Calculated properties

CsTiI2Cl [P4/mmm] by SevenNet-l3i5 (machine-learned potential) => arithmetic mean of the Voigt and Reuss shear moduli 12.54 GPa, Hill-averaged Young's modulus 31.83 GPa, maximum phonon frequency at Γ (simulation cell) 262.8 cm^-1
monoclinic LiLa2RuO6 [P2_1/c, monoclinic] by DFT (PBE) (remark: not the ground state) => shortest interatomic distance d_min 1.968 Å
trigonal SnGeSi [P3m1, trigonal], neutral Ge monovacancy (next to 1 Ge and 3 Sn), relative to the pure elements, supercell of 24 atoms by PW91 (remark: doubtful: it includes the strain energy of another functional's geometry) => formation enthalpy 1.16 eV
monoclinic La2Y3LuO9 [Cm, monoclinic], neutral Y monovacancy (site 2 of 3), 30-atom supercell by DFT (PBEsol) => computed width of the largest electronic gap close to E_F 3.438 eV, computed E_gap (HOMO-LUMO) 0.070 eV
rhombohedral Mg3AlSi8 [R-3m, rhombohedral] by DFT (r2SCAN) (remark: doubtful) => near-Fermi-level density of states (DOS, window half-width ≈ 0.4 eV) 0.222 states/eV per atom
monoclinic Ge2BiSbTe5 (010) surface [Cm, monoclinic], slab thickness = 9.3 Å by DFT (PBE) => electron affinity (EA) 4.50 eV
trigonal La2NiPd3Zn3Ge3 [P3m1, trigonal] by DFT (PBE) => near-Fermi-level density of states (DOS, window half-width ≈ 0.4 eV) 0.463 states/eV per atom
Cd4HgTeSe4 [Cm] by PET-OMat-S+D3(BJ) (machine-learned potential) => incompressibility 47 GPa
ZrTa2C3 [P-3m1], (10-10) surface, 5.5 Å film by DFT (PBE) => work function Φ 4.64 eV
hexagonal TaC [P6_3mc, hexagonal], neutral C monovacancy (site 2 of 2), 32-atom supercell by DFT (PBEsol) => near-Fermi-level density of states (DOS, window half-width ≈ 0.4 eV) 0.424 states/eV per atom
ZrSe2 [P-3m1], P substituting for Se, under +0.75% of biaxial strain in the (0001) plane, 1 in 18 by SevenNet-0+D3(BJ) (machine-learned potential) => substitutional energy 1.41 eV
tetragonal AgFeAs (001) surface [P4/nmm, tetragonal], slab thickness = 12.2 Å by DFT (PBEsol) (remark: doubtful: it includes the strain energy of another functional's geometry) => surface formation energy 0.85 J/m^2
monoclinic Ti2GeO6 [C2, monoclinic] by DFT (PBEsol) => atomic volume 16.7 Å³ per atom
orthorhombic Sn3MoO8 [Immm, orthorhombic] by PET-OMat-S (machine-learned potential) => θ_D from the mean sound velocity 476.4 K
tetragonal ZrTi2N3 [I4/mmm, tetragonal] by RPBE (remark: doubtful: it includes the strain energy of another functional's geometry) => formation energy per atom -1.50 eV atom⁻¹
rhombohedral MgZnO2 (11-20) surface [R-3m, rhombohedral], slab thickness = 7.5 Å by DFT (PBEsol) => surface formation energy 1.96 J/m^2